{"formula": "ordered Ta0.5Nb0.5N", "sg": "P-6m2", "case": "neutral N monovacancy (VN), 36-atom cell", "xc": "LDA", "DOS near EF (about ±0.4 eV) [states/eV per atom]": 0.202}
{"formula": "hafnium disilicide (HfSi2)", "sg": "C2/c", "case": "substitutional Al on the Si site (AlSi) (next to 4 Hf and 4 Si), 1 in 20", "xc": "GGA-PBEsol", "DOS near EF (about ±0.4 eV) [states/eV per atom]": 0.223}
{"formula": "cubic molybdenum(VI) oxide", "xc": "optB88-vdW", "remark": "doubtful", "DOS near EF (about ±0.4 eV) [states/eV per atom]": 0.202}
{"formula": "Mo4BCP2", "sg": "P-3m1", "xc": "GGA-PBE", "DOS near EF (about ±0.4 eV) [states/eV per atom]": 0.673}